crystal & space group & theory & calculated minimum direct band gap [eV] \\
\hline
CsCuBr3 & C2221 & r²SCAN+U+rVV10 & 0.76 \\
triclinic Na(H2SO4)3(HSO4) & P1 & r²SCAN+rVV10 & 6.67 \\